First-principles data

| Compound | Space group | Theory | K_0 [GPa] |
|---|---|---|---|
| Y₂AsPSe₈ | C2, No. 5 | r²SCAN+D3(BJ) | 37 |
| MgLaAgIn | F4̄3m, No. 216 | PBEsol | 60 |
| MgHgZn2TeSe3 | Cm | PBEsol | 52 |
| NbNi₅ | P6̄2m, No. 189 | PET-OMat-S (machine-learned potential) | 206 |
| RbLi₂InBr₆ | R3̄, No. 148 | PBEsol | 13 |
| Hg5Se3Te2 | Imm2 | PBEsol | 47 |
| Pb3SnTe4 | C2/m | GAM | 30 |
| Be₂Cd₂HgSe₅ | R3m, No. 160 | PET-OMat-S+D3(BJ) (machine-learned potential) | 55 |
| BaSrCa2P2O | I4mm | MACE-MPA-0 (machine-learned potential) | 54 |
| NiCuAl₂ | P4/mmm, No. 123 | BEEF-vdW | 137 |
| Sc₂ZnGa | P4/mmm, No. 123 | PET-OMAD-S (machine-learned potential) | 80 |
| Zr₂GeC | R3m, No. 160 | HSE06 | 149 |
| MoRu₃Si₄ | R3, No. 146 | HSE06 | 237 |
| ordered In₀.₅Ga₀.₅BP₂ | Amm2, No. 38 | PBEsol | 107 |
| Co2PbGe2 | P-3m1 | LDA | 130 |
| CdBiSbF8 | Cm | rVV10 | 43 |